{"compound": "titanium tin oxide Ti6Sn2O", "space_group": "P-3m1", "system": "(0001) face, 4.7 Å film", "method": "SOGGA", "electron work function [eV]": 4.36}
{"compound": "intermetallic HfZr5In4", "space_group": "P4/mmm", "system": "(110) face, 6.6 Å film", "method": "r2SCAN+SOC", "electron work function [eV]": 3.88}
{"compound": "Ti4MoBi", "space_group": "C2/m", "system": "(010) surface, 5.1 Å film", "method": "HSE06", "electron work function [eV]": 3.48}
{"compound": "intermetallic Ag3GaAl2", "space_group": "Pmmn", "system": "(010) face, 4.4 Å film", "method": "r2SCAN", "remark": "doubtful", "electron work function [eV]": 4.39}
{"compound": "SrLa3Zn2", "space_group": "P4/mmm", "system": "(101) surface, 14.5 Å film", "method": "HSE06", "electron work function [eV]": 2.99}
{"compound": "TiCoNi4Al4", "space_group": "Cm", "system": "(010) surface, 8.1 Å film", "method": "mBEEF", "electron work function [eV]": 4.84}
{"compound": "Ba8La", "space_group": "I4/mmm", "system": "(100) surface, 12.6 Å film", "method": "HSE06", "electron work function [eV]": 2.33}
{"compound": "NiPS", "space_group": "P21/c", "system": "(110) face, 7.7 Å film", "method": "PBEsol", "electron work function [eV]": 5.13}
{"compound": "intermetallic Mn3Ga4", "space_group": "R-3m", "system": "(10-11) face, 3.5 Å film", "method": "HSE06", "electron work function [eV]": 4.04}
{"compound": "intermetallic Au2AgZn4", "space_group": "R-3m", "system": "(10-11) face, 11.1 Å film", "method": "HSEsol", "electron work function [eV]": 4.08}
{"compound": "HfZrV2Se8", "space_group": "C2/m", "system": "sheet, 2 layers", "method": "r2SCAN+D3(BJ)", "electron work function [eV]": 5.82}
{"compound": "intermetallic Sc4Zr", "space_group": "I4/m", "system": "(110) face, 10.1 Å film", "method": "HISS", "electron work function [eV]": 2.97}